DFT results

- Sr3ScP3 (P21/c), O on P's site, site 4e at 0.38 0.08 0.66, in the growth that favours it most: r2SCAN+rVV10 with HSE06 band edges defect formation energy at mid-gap 0.67 eV